{"compound": "Si(111), with one H on each top Si atom", "system": "etch step (*Si)GeHCl2 → *SiCl + GeHCl(g) (GeHCl leaving), 1.15 nm² cell", "method": "r2SCAN+rVV10", "remark": "this method missed its lab check on barriers", "activation barrier [eV]": 1.34, "reverse barrier (from an intermediate) [eV]": 0.53, "overall barrier (largest rise from any state to a later one, desorption included) [eV]": 1.46}
{"compound": "otherwise clean Si0.5Ge0.5(001)-2×1, strained to the lattice of Si (−2.0%)", "system": "reaction PH* → P* + H* (decomposition of an adsorbed fragment; the group's H moves to a surface Si atom that is two bonds from its site) bridging the two atoms of one dimer (Si and Si), 2.36 nm² cell", "method": "HSE06-D3(BJ)//r2SCAN+rVV10", "remark": "r2SCAN+rVV10 missed its lab check on barriers; one random arrangement of the alloy; the path was followed in a higher electronic state", "activation barrier [eV]": 1.21, "reverse barrier [eV]": 1.11}
{"compound": "α-quartz SiO2(0001) with 9.7 geminal silanols per nm²", "system": "reaction O-H* + SiMe3(NMe2) → O-SiMe3* + HNMe2 (first ligand exchange), 1.44 nm² supercell", "method": "HSE06-D3(BJ)//r2SCAN+rVV10", "remark": "r2SCAN+rVV10 missed its lab check on barriers", "activation barrier (from the adsorbed state) [eV]": 0.52, "transition-state energy (relative to the separated reactants) [eV]": -0.26, "reverse barrier (from the adsorbed products) [eV]": 0.95, "overall barrier (largest rise from any state to a later one, desorption included) [eV]": 0.52}
{"compound": "amorphous Si3N4 with 4.3 NH2 and 4.3 NH per nm²", "system": "reaction C3H4F3S* → C3H3F3 + S* + H* at a full inhibitor layer of CF3C2H4SH (bound by CF3C2H4SH + NH2* → C3H4SF3* + NH3; 3.4 per nm²), 1.16 nm² cell", "method": "r2SCAN+rVV10", "remark": "this method missed its lab check on layers' densities and losses; its edge-sharing tetrahedra may be unusually reactive; one patch of a glass that a learned potential made; the slab has a lower form", "activation barrier [eV]": 1.97, "reaction energy (to the adsorbed products) [eV]": 1.08, "reaction energy (to the separated products) [eV]": 1.60, "desorption energy of the gaseous product [eV]": 0.51}
{"compound": "amorphous HfO2 with 6.7 OH/nm²", "system": "reaction O-H* + HfCp(NMe2)3 → O-Hf(C5H5)(NMe2)2* + HNMe2 (HfCp(NMe2)3 = (cyclopentadienyl)tris(dimethylamido)hafnium), surface cell area 1.19 nm²", "method": "optB88-vdW//r2SCAN+rVV10", "remark": "r2SCAN+rVV10 missed its lab check on barriers; a lower path may exist; includes a rearrangement of the surface; one patch of a glass that a learned potential made", "activation barrier (from the adsorbed state) [eV]": 0.02}